Calculations on AlMe2(OiPr) adsorbed on Si(100)-(2×1), with one Cl on each dimer atom (coverage 0.85 per nm², reacted: split into AlC4H10OCl (with Cl from the surface, unbound) and CH3 (on Si), 1 Al-C bond opened) with HSE06-D3//r2SCAN+rVV10 (remark: not checked against measurements; counts from the monomer, though the vapour can be largely dimers; other products may be lower) yield a reactive adsorption energy from the gas (negative if exothermic) of -1.49 eV.

With ωB97M-V//r2SCAN+rVV10, we obtain for acetylacetone (enol) adsorbed on amorphous SiO2 with 4.1 Si-CH3 per nm² (coverage 0.69 per nm², reacted: C6H11O2 (with CH3 from the surface, on Si), 1 O-H bond opened and 1 C-C and 1 O-H bonds formed) (remark: not checked against measurements; one small patch, and a learned potential made the glass; other products may be lower) a reactive adsorption energy from the gas (negative if exothermic) of -1.68 eV.

Calculations on COS adsorbed on hydroxylated monoclinic HfO2(-111), with 2.3 terminal OH and 2.3 bridging OH per nm² (coverage 0.76 per nm², reacted: CHSO2 (with OH from the surface, on Hf)) with RPBE-D3//r2SCAN+rVV10 (remark: not checked against measurements; other products may be lower) yield a reactive adsorption energy from the gas (negative if exothermic) of -0.33 eV.

Calculations on InCl₃ over Ru(0001) partly covered by a (2×2) O adlayer of one-quarter monolayer in hcp threefold hollows (coverage 0.99 per nm², reacted: split into In (on Ru) and 3 × Cl (on Ru), 3 In-Cl bonds opened) with vdW-DF2 (remark: not checked against measurements; counts from the monomer, though the vapour can be largely dimers; other products may be lower) yield a reactive adsorption energy from the gas (negative if exothermic) of -2.89 eV.